AlN, Zn_Al–Be_Al center, lowest-energy structure taken separately for each charge
functional: hybrid DFT (HSE06)
remark: the spin is unsure; not checked against measurements
defect level E(0/-1) − Ev, hydrostatic strain with ΔV/V₀ = -1.5%: 0.781 eV
defect level E(0/-1) − Ev, hydrostatic strain with ΔV/V₀ = +1.5%: 0.868 eV
(0/-1) charge transition level above the VBM at -2% biaxial strain in the (001) plane: 0.941 eV
(0/-1) charge transition level above the VBM at +2% biaxial strain in the (001) plane: 0.676 eV
CTL (0/-1) from the valence band edge at -1% strain, [100] uniaxial loading, most favourable orientation: 0.851 eV
CTL (0/-1) from the valence band edge at +1% strain, [100] uniaxial loading, most favourable orientation: 0.797 eV

amorphous In-Ga oxide (In:Ga = 1:5), O atom (bonded to 4 Ga; 3.89 Å from the defect) at interstitial H (charge -1; as H on metal; nearest metals Ga at 1.6 Å, Ga at 1.7 Å, Ga at 2.7 Å, Ga at 3.1 Å and Ga at 3.1 Å)
functional: HSE06 on r²SCAN geometries
remark: such values missed their lab check; a learned potential made the glass; usually not the lowest form at this charge; the sign means little, as η is near 1
¹⁷O quadrupole coupling constant (C_Q): -3.34 MHz

amorphous In-Ga-Zn oxide (In:Ga:Zn = 1:2:1), O atom (bonded to 3 Ga; 3.80 Å from the defect) at interstitial H (charge -1; as a hydroxyl; nearest metals Ga at 2.2 Å, Zn at 2.4 Å, Zn at 2.5 Å, Ga at 2.5 Å and Zn at 2.6 Å)
functional: DFT (r2SCAN)
remark: such values missed their lab check; a learned potential made the glass; metals trap two of the electrons, and in HSE06 such forms are almost never as stable as charge +1; includes a lasting rearrangement of the glass
¹⁷O quadrupole coupling constant (C_Q): 6.02 MHz
asymmetry parameter η of the electric field gradient tensor: 0.13

Mo(110) (clean), band of the antisymmetric stretch of H bonded to Mo and Si (mixed with the symmetric stretch of H bonded to Mo and Si; the lower in wavenumber of 2 such; one mode per cell) at the reacting site before the step SiH2Cl* → SiH2* + Cl* (earlier: SiH2Cl2 dissociates at its bond to Cl), A_cell = 1.1 nm²
functional: DFT (PBEsol)
remark: such values missed their lab check in r2SCAN+rVV10
ν̃_harm: 970 cm^-1

the reaction SiH3Cl* → SiH3* + Cl* on Co/Si-terminated CoSi(100) precovered with 3.4 CH2CHCH2 per nm², 1.17 nm² cell
functional: harmonic transition-state theory on r²SCAN+rVV10//rev-vdW-DF2
remark: the same calculation in rev-vdW-DF2 missed its lab check on clean surfaces' barriers; the layer rearranges into a higher form than its reference, and a lower one may exist; it may split as it lands; the slab's lower magnetic state isn't used
base-10 logarithm of the forward reaction rate constant in s⁻¹ at 200 °C: 4.3
base-10 logarithm of the forward reaction rate constant in s⁻¹ at 300 °C: 5.7
base-10 logarithm of the forward reaction rate constant in s⁻¹ at 400 °C: 6.7

hydrogen interstitial (H_i) in a-In-Sn-Zn-O with In:Sn:Zn = 1:1:1, EF − E_CBM = 0, Δμ = 0 with respect to ½H2
functional: HISS
remark: a learned potential made the glass; not checked against measurements
standard deviation of the defect formation energy across sites (q = +1): 0.23 eV
RMS deviation of the formation energy from its site average (q = -1, q = -1 limited to hydride configurations): 0.63 eV

β-Ga2O3, Ti_Ga–C_O center, charge -1, on the O site with 4 Ga at 1.87 to 2.07 Å and the Ga site with 6 O at 1.94 to 2.07 Å, atom: Ti with 5 O at 1.91 to 2.22 Å and 1 C at 1.93 Å, part of the defect
functional: PBEsol ΔSCF on r²SCAN geometries
remark: such values missed their lab check, which had only other elements; less sure, as charge may have moved towards the hole
Ti 2p BE shift referenced to the titanium-on-gallium defect with charge +1: -2.32 eV

antipolar Pbca phase of Hf0.5Zr0.5O2 with 3.12% of the cations replaced by La, another 3.12% by Gd and 1.56% of the O atoms removed for charge compensation, stress-free, Hf15Zr15LaGdO63 SQS supercell, one configuration
functional: r²SCAN+rVV10
remark: not checked against measurements
shortest edge length of the pseudo-cubic unit cell: 5.031 Å
pseudocubic lattice parameter bpc, with apc ≤ bpc ≤ cpc: 5.102 Å
longest edge of the pseudocubic cell: 5.264 Å

amorphous In-Ga-O with In:Ga = 1:2, O atom (bonded to 1 In and 2 Ga; 3.01 Å from the defect) at an O vacancy (charge +2; the missing O was bonded to 3 Ga; nearest metals Ga at 2.1 Å, Ga at 2.4 Å, Ga at 2.5 Å, In at 3.2 Å and Ga at 3.3 Å)
functional: LAK on r²SCAN geometries
remark: such values missed their lab check; a learned potential made the glass
¹⁷O quadrupole coupling constant (C_Q): 4.02 MHz

gaseous AlMe2(NMe2), name: (dimethylamido)dimethylaluminium
functional: binary-encounter-Bethe (BEB) theory on G0W0 levels//ωB97X-D3(BJ)
remark: this method missed its lab check
maximum total electron ionization cross section σ_max: 18.5 Å²

amorphous InGaZnO_x (In/Ga/Zn molar ratio 2/3/1), O atom (bonded to 2 In and 1 Ga at 1.85 to 2.14 Å), defect-free quenched configuration #4
functional: DFT (r2SCAN)
remark: such values missed their lab check; a learned potential made the glass
¹⁷O quadrupole coupling constant (C_Q): 4.71 MHz
asymmetry parameter η of the electric field gradient tensor: 0.16

hydroxylated α-cristobalite SiO2(101) (single silanols, 4.9 OH/nm²), reaction La-O-H* + SiH3(NiPr2) → La-O-SiH3* + HNiPr2 (next cycle's ligand exchange; following O-H* + LaCp3 → O-La(C5H5)2* + CpH and then O-La(C5H5)2* + H2O → O-La(C5H5)(OH)* + CpH and then O-La(C5H5)(OH)* + H2O → O-La(OH)2* + CpH; the grafted La is bonded to two O and two OH of the surface), lateral cell size 1.63 nm²
functional: HSE06-D3(BJ)//r²SCAN+rVV10
remark: not checked against measurements; the reference surface relaxed to a lower form; the starting fragment isn't quite the equation's
reactant Ead (negative for exothermic adsorption): -1.17 eV
overall reaction energy ΔE (isolated reactants → isolated products): -0.51 eV
net energy change from isolated reactants to isolated products at the most favorable site examined: -0.71 eV
ΔE (separated reactants → adsorbed products, before desorption): -1.34 eV
energy cost of releasing the product molecule from the surface into the gas phase: 0.83 eV